First-principles data

HSE06 + one-dimensional multiphonon theory predicts that the complex formed by a H interstitial defect and a F dopant on an O site in HfZrO4 (HZO) (space group No. 7) (on the O site with 1 Hf + 2 Zr neighbours at a mean 2.11 Å, net spin 1 μB at charge +1 and 0 μB at charge 0, in a metastable form at charge +1) (remark: one charge is never the lowest (negative U); other routes probably dominate; depends on where the coupling is taken; such values missed their lab check badly, and real capture can be far faster) has a direct multiphonon capture cross-section at 300 K (electron capture at charge +1) of 3.8e-19 cm², a direct multiphonon capture cross-section at 150 K (electron capture at charge +1) of 4.6e-20 cm², a direct multiphonon capture cross-section at 450 K (electron capture at charge +1) of 3e-18 cm², a direct multiphonon capture coefficient at 300 K (electron capture at charge +1) of 3.3e-12 cm³/s and an activation energy of the capture cross-section near 300 K (electron capture at charge +1) of 0.12 eV. LAK on r2SCAN geometries gives an O atom (bonded to 2 Ga and 2 Zn at 1.89 to 2.49 Å) in amorphous Ga-Zn-O with Ga:Zn = 2:1 (defect-free, quenched sample 7) (remark: such values missed their lab check; a learned potential made the glass) a quadrupole coupling C_Q of ¹⁷O of 3.50 MHz.